First-principles data

We ran HSEsol on SnGaCuSeS3 [P1] and found that its magnetic moment is 0.00 Bohr magnetons per atom.

When the rubidium scandium chloride RbSc8Cl8 [R-3m] is calculated with PBEsol, the B0 is 22 GPa.

We ran r2SCAN+rVV10 on the indium sulfide InS [R3m] and found that its magnetic moment is 0.00 Bohr magnetons per atom.

When the lanthanum scandium germanide LaScGe [Pnma] is calculated with r2SCAN, the max. atomic moment is 0.54 Bohr magnetons, the net magnetization is 0.28 T, the absolute spin polarisation at the Fermi level is 18 % and the E(lowest non-FM order) − E(FM) is 26 meV per magnetic atom.

We ran r2SCAN on intermetallic YAu3Zn2 [Cmmm] and found that its atomic volume is 18.6 Å3/atom.

We ran r2SCANh on ReW7Mg23AgO48 [P1] and found that its magnetic moment is 0.00 Bohr magnetons per atom.

We ran r2SCAN on Na7O6P [P21] and found that its magnetic moment is 0.00 Bohr magnetons per atom.

When intermetallic LiRh4In3Ga2 [Cmmm] is calculated with r2SCAN, the B0 is 139 GPa.

We ran r2SCAN on the barium hafnium oxide Ba4Hf3O10 [I4/mmm] and found that its area-averaged γ of the equilibrium crystal shape (ECS) is 0.89 J m⁻², its dominant facet family's share of the equilibrium crystal shape (ECS) area is 50 %, its flatness of the Wulff construction is 1.88, its elongation of the equilibrium crystal shape is 1, its Wulff shape sphericity Ψ is 0.82 and its formation energy of a 5-nanometer particle is -3.434 eV atom⁻¹.

We ran r2SCAN on the nickel arsenide Ni5As3 [C2/c] and found that its modulus of rigidity is 45 GPa and its modulus of elasticity in tension is 122 GPa.

We ran r2SCAN on Cd2Zn2PSeSBr [P21] and found that its electronic contribution to the dielectric constant from r2SCAN is 5.88.

We ran r2SCAN on Ba6V12O37 [P1] and found that its heat of formation is -2.77 eV atom⁻¹.

When the potassium mercury fluoride KHgF3 [R3c] is calculated with r2SCAN, the heat of formation is -2.16 eV atom⁻¹.

When the (310) surface of Na14Li [I4/m] is calculated with r2SCAN, the electron work function is 2.90 eV.

When a (001) slab of intermetallic TiFe24Zn7 [Cm] is calculated with r2SCAN, the surface energy σ is 1.10 J m⁻².

We ran r2SCAN+rVV10 on Cs2SH2Se [P42/m] and found that its density is 3.96 g/cm³, its formation energy ΔEcp relative to the most competing phases is 3 meV atom⁻¹ and its E_coh is 2.93 eV atom⁻¹.

When Lu7Zr8N16 [Cmcm] is calculated with r2SCAN, the heat of formation is -1.97 eV atom⁻¹.

We ran r2SCAN+rVV10 on a (110) slab of mercury zinc selenide Hg3ZnSe4 [I-42m] and found that its surface energy σ is 0.36 J m⁻².

When La3BaSbTe3 [P63mc] is calculated with r2SCAN+rVV10, the density is 6.06 g/cm³, the formation energy ΔEcp relative to the most competing phases is 44 meV atom⁻¹, the E_coh is 4.96 eV atom⁻¹ and the DOS at the Fermi level is 0.47 per eV per atom.

When Li3VSe4 [I-42m] (elements: metals) is calculated with r2SCAN, the minimum anti-site pair energy is 2.64 eV.

We ran r2SCAN on the titanium chromium carbide Ti3CrC4 [R-3m] and found that its atomic volume is 9.8 Å3/atom.

We ran r2SCAN+DMFT at 600 K with a fixed double counting on Fe6GeSb3 [P63/m] (double counting: fixed, kelvin: 600) and found that its magnetic-ion contribution to the states at the poorer edge of the DMFT gap (0 if there is no gap or a wide band sets it) is 0.00 %.

When NaReN2 [P63/mmc] is calculated with HSE06, the computed VBM–CBM gap is 0.70 eV.

We ran r2SCAN on intermetallic YCo [R-3m] and found that its atomic volume is 22.9 Å3/atom.